When the 24 In atoms in low-density amorphous InGaZnO<sub>4</sub> (5.53 g/cm³) (sample 1, generated by quenching, no defect introduced) is calculated with r2SCAN (remark: such values missed their lab check, which had only other elements; a learned potential made the glass), the mean absolute ¹¹⁵In quadrupolar coupling constant C_Q over all sites is 205 MHz, the mean absolute ¹¹⁵In C_Q of the 11 InO5 sites is 226 MHz and the mean absolute ¹¹⁵In C_Q of the 13 InO6 sites is 187 MHz.